DFT results

Task: estimate the r2SCAN on HSE06 geometries result for Ni_Sn in cassiterite (SnO2) (charge -2, spin 1, about D2h symmetry, nucleus: Sn with 6 O at 2.01 to 2.09 Å, 3.68 Å from the atom with the most spin, mean of 4 alike) (remark: the isotropic part lacks core polarization).
Answer: Fermi contact term of the ¹¹⁹Sn hyperfine interaction -75.8 MHz and axial component b of the tin-119 hyperfine tensor (A∥ = A_iso + 2b) -1.60 MHz

Task: estimate the PBEsol on HSE06 geometries result for the (v_C + Sn_C) complex in cubic diamond (C) (charge -1, spin 1/2, about C2h symmetry, nucleus: Sn with 6 C at 2.08 to 2.09 Å, part of the defect, 2.09 Å from the atom with the most spin) (remark: not a gapped ground state in this method; the isotropic part lacks core polarization).
Answer: Fermi contact term of the ¹¹⁹Sn hyperfine interaction 512 MHz and axial component b of the tin-119 hyperfine tensor (A∥ = A_iso + 2b) -13.8 MHz